Benchmark for spinel Y2CdS4 (Fd-3m)

Density. Calculations give 3.91 g/cm³ with HSE06 hybrid DFT, 3.95 g/cm³ with r2SCAN+rVV10, 4.026 g/cm³ with GGA-PBEsol, 3.862 g/cm³ with GGA-PBE, 3.94 g/cm³ with r2SCAN+D4, 3.91 g/cm³ with r2SCANh and 3.905 g/cm³ with r2SCAN meta-GGA. Measurements give 3.94 g/cm³ (spinel, X-ray density).

Lattice constant a. Calculations give 11.29 Å with GGA-PBE, 11.25 Å with r2SCAN meta-GGA and 11.14 Å with GGA-PBEsol. Measurements give 11.216 Å (spinel), 11.172 Å (spinel), 11.19 Å (spinel) and 11.196 Å (spinel).